transition-state theory on rev-vdW-DF2//r2SCAN+rVV10 gives the reaction [C4H9S]* + MoOCl4 → Cl* + [C4H9S]MoOCl3 at a full inhibitor layer of butanethiol (bound by BuSH → C4H9S* + ½ H2; 5.6 per nm²) on bare (100) face of TiN (1.78 nm² slab cell, gas phase at 10 Pa) (remark: not checked against measurements; from a constrained structure, not a true saddle; the products lie above the transition state; the reference layer relaxed to a lower form; the top may be a constrained point on the way into the layer; with estimated vibrations) a log10 of the reaction probability per collision (400 °C) of -16.2.
ωB97X-D3(BJ) predicts that gaseous TiCl3(NCO)⁻ (doublet, anion of: trichloro(isocyanato)titanium) has a Hirshfeld charge on the Ti atom of 0.36 e, a Hirshfeld charge on each Cl atom of -0.31 e, a Hirshfeld charge on the isocyanato ligand of -0.43 e, a Hirshfeld spin population on the Ti atom of 0.88, a Hirshfeld spin population on each Cl atom of 0.03 and a Hirshfeld spin population on the isocyanato ligand of 0.04.
r2SCAN+rVV10 gives PH3 on p(2×1)-O/Mo(110), 0.5 ML O in threefold hollows (non-dissociative adsorption, θ = 0.89 nm⁻²) a deformation energy of the surface of 0.20 eV, a deformation energy of the adsorbate of 0.08 eV, an interaction energy of the deformed adsorbate and surface of -1.44 eV, a nonlocal dispersion term of the adsorption energy of -0.25 eV, a zero-point energy change on adsorption of 0.10 eV and a highest harmonic wavenumber of the adsorbate of 2451 cm-1.
scalar-relativistic r2SCAN predicts that an isolated pair of neutral Al and Ti atoms (lowest electronic state found, positive if the Ti end is positive) has a dipole moment (0.45 Å apart) of 4.04 D, a dipole moment (0.5 Å apart) of 4.15 D, a dipole moment (0.6 Å apart) of 4.14 D, a dipole moment (0.7 Å apart) of 3.45 D, a dipole moment (0.8 Å apart) of 0.87 D and a dipole moment (0.9 Å apart) of 2.16 D.